DFT results

| compound | case | functional | remark | smallest-magnitude principal value of the HFC tensor A(¹³⁹La) [MHz] | intermediate-magnitude principal value of the HFC tensor A(¹³⁹La) [MHz] | largest-magnitude principal value of the HFC tensor A(¹³⁹La) [MHz] |
|---|---|---|---|---|---|---|
| hexagonal lanthanum(III) oxide | Si-on-La substitution, charge 0, spin 1/2, about Cs symmetry, nucleus: La with 7 O at 2.33 to 2.76 Å, 3.86 Å from the atom with the most spin, mean of 2 alike | HSE06 hybrid DFT | hardly checked against measurements for such a metal; this charge is never the stable one; probably depends on the cell's size; the orbital term is left out, and may be large; the isotropic part lacks core polarization | 22.9 | 23.9 | 24.3 |